Simulation summary

Task: estimate the r2SCAN+rVV10 result for YBrCl2 [#12].
Answer: nearest-neighbour Y–Cl distance 2.64 angstrom and nearest-neighbour Y–Br distance 2.79 angstrom

Q: What does r²SCAN give for Tb5Ga3 [#140]?
A: The minimum Ga–Ga interatomic distance is 2.60 angstrom and the nearest-neighbour Tb–Ga distance is 3.04 angstrom.

Task: estimate the r2SCAN+rVV10 result for K3ICl2 [#164].
Answer: nearest-neighbour K–Cl distance 3.15 angstrom and nearest-neighbour K–I distance 3.44 angstrom

Q: What does r²SCAN give for Sc2Ni8P [Amm2]?
A: The nearest-neighbour Ni–P distance is 2.06 angstrom, the minimum Ni–Ni interatomic distance is 2.34 angstrom and the nearest-neighbour Sc–Ni distance is 2.67 angstrom.

Task: estimate the r²SCAN result for Zr8Ni3Au [#21].
Answer: nearest-neighbour Ni–Au distance 2.63 angstrom, minimum Ni–Ni interatomic distance 2.63 angstrom and nearest-neighbour Zr–Ni distance 2.70 angstrom

Task: estimate the r²SCAN result for La2IrAgZn [#11].
Answer: nearest-neighbour Ir–Zn distance 2.54 angstrom, nearest-neighbour Ag–Zn distance 2.70 angstrom and nearest-neighbour La–Ir distance 2.87 angstrom

Task: estimate the r²SCAN result for TaV3C2As2 [#156].
Answer: nearest-neighbour V–C distance 2.09 angstrom, nearest-neighbour Ta–C distance 2.18 angstrom and nearest-neighbour V–As distance 2.53 angstrom

Task: estimate the r²SCAN result for Ti3FeRu2 [#123].
Answer: nearest-neighbour Ti–Fe distance 2.60 angstrom and nearest-neighbour Ti–Ru distance 2.64 angstrom

Task: estimate the r²SCAN result for La5SnSi2 [#140].
Answer: minimum Si–Si interatomic distance 2.59 angstrom, nearest-neighbour La–Si distance 3.16 angstrom and nearest-neighbour La–Sn distance 3.41 angstrom

Task: estimate the r2SCAN+rVV10 result for Tl2MnNp2Se6 [#12].
Answer: nearest-neighbour Mn–Se distance 2.73 angstrom, nearest-neighbour Np–Se distance 2.83 angstrom and nearest-neighbour Tl–Se distance 3.26 angstrom

Task: estimate the r²SCAN result for Mg2NiGa2 [#12].
Answer: nearest-neighbour Ni–Ga distance 2.34 angstrom, nearest-neighbour Mg–Ga distance 2.77 angstrom and nearest-neighbour Mg–Ni distance 2.78 angstrom

Q: What does r²SCAN give for Ca2GaSnN [#11]?
A: The nearest-neighbour Ga–N distance is 1.87 angstrom, the nearest-neighbour Ca–N distance is 2.31 angstrom and the nearest-neighbour Ga–Sn distance is 2.57 angstrom.

Task: estimate the r²SCAN result for CaAg4Al4 [#87].
Answer: nearest-neighbour Ag–Al distance 2.56 angstrom and nearest-neighbour Ca–Ag distance 3.34 angstrom

Q: What does r²SCAN give for Y3Ag [Immm]?
A: The nearest-neighbour Y–Ag distance is 3.03 angstrom.

Task: estimate the r²SCAN result for Rb2NaEuF6 [#87].
Answer: nearest-neighbour Eu–F distance 2.21 angstrom, nearest-neighbour Na–F distance 2.27 angstrom and nearest-neighbour Rb–F distance 2.91 angstrom

Q: What does r²SCAN give for Ca2RhCu2 [#71]?
A: The minimum Cu–Cu interatomic distance is 2.47 angstrom, the nearest-neighbour Rh–Cu distance is 2.55 angstrom and the nearest-neighbour Ca–Cu distance is 2.99 angstrom.

Q: What does r²SCAN give for TaMnIr2 [#139]?
A: The nearest-neighbour Mn–Ir distance is 2.72 angstrom and the nearest-neighbour Ta–Ir distance is 2.72 angstrom.

Task: estimate the r²SCAN result for ordered Zr0.5Ti0.5O2 [#88].
Answer: nearest-neighbour Ti–O distance 1.85 angstrom and nearest-neighbour Zr–O distance 2.14 angstrom

Task: estimate the r2SCAN+rVV10 result for Li2ZrCl6 [#163].
Answer: nearest-neighbour Zr–Cl distance 2.48 angstrom and nearest-neighbour Li–Cl distance 2.55 angstrom

Task: estimate the r²SCAN result for V3W2Mo3 [#71].
Answer: nearest-neighbour V–Mo distance 2.63 angstrom and minimum W–W interatomic distance 2.68 angstrom

Q: What does r²SCAN give for EuZrSi3O9 [#188]?
A: The nearest-neighbour Si–O distance is 1.61 angstrom, the nearest-neighbour Zr–O distance is 2.10 angstrom and the nearest-neighbour Eu–O distance is 2.63 angstrom.

Q: What does r²SCAN give for ScWSi [Pnma]?
A: The nearest-neighbour W–Si distance is 2.53 angstrom and the nearest-neighbour Sc–Si distance is 2.75 angstrom.

Q: What does r²SCAN give for YRuRh [Imma]?
A: The minimum Ru–Ru interatomic distance is 2.49 angstrom, the nearest-neighbour Ru–Rh distance is 2.69 angstrom and the nearest-neighbour Y–Rh distance is 2.99 angstrom.

Task: estimate the r2SCAN+U result for ScV(PO4)2 [#12].
Answer: nearest-neighbour P–O distance 1.51 angstrom, nearest-neighbour V–O distance 1.93 angstrom and nearest-neighbour Sc–O distance 2.03 angstrom

Q: What does r²SCAN give for PrGa [#63]?
A: The minimum Ga–Ga interatomic distance is 2.62 angstrom and the nearest-neighbour Pr–Ga distance is 3.19 angstrom.

Task: estimate the r²SCAN result for Nb2BeGe [#11].
Answer: nearest-neighbour Be–Ge distance 2.25 angstrom and nearest-neighbour Nb–Be distance 2.54 angstrom

Task: estimate the r²SCAN result for K2Zn(SeO3)2 [#166].
Answer: nearest-neighbour Se–O distance 1.70 angstrom, nearest-neighbour Zn–O distance 2.15 angstrom and nearest-neighbour K–O distance 2.77 angstrom

Q: What does r2SCAN+rVV10 give for C13H7F4N [#4]?
A: The nearest-neighbour C–H distance is 1.08 angstrom, the nearest-neighbour C–N distance is 1.28 angstrom, the nearest-neighbour C–F distance is 1.34 angstrom and the minimum C–C interatomic distance is 1.38 angstrom.

Q: What does r²SCAN give for K2AsHF6 [#1]?
A: The nearest-neighbour H–F distance is 1.06 angstrom, the nearest-neighbour As–F distance is 1.77 angstrom and the nearest-neighbour K–F distance is 2.58 angstrom.

Task: estimate the r²SCAN result for La9YIn2 [#123].
Answer: nearest-neighbour La–In distance 3.59 angstrom, minimum La–La interatomic distance 3.60 angstrom and nearest-neighbour La–Y distance 3.64 angstrom

Task: estimate the r²SCAN result for zeolite Li-A(BW) (LiAlSiO4·H2O).
Answer: nearest-neighbour H–O distance 0.97 angstrom, nearest-neighbour Si–O distance 1.62 angstrom, nearest-neighbour Al–O distance 1.74 angstrom and nearest-neighbour Li–O distance 1.92 angstrom

Q: What does r²SCAN give for Sc3PtIn3Ge2 [#189]?
A: The nearest-neighbour In–Ge distance is 2.70 angstrom, the nearest-neighbour Pt–In distance is 2.73 angstrom and the nearest-neighbour Sc–Pt distance is 2.88 angstrom.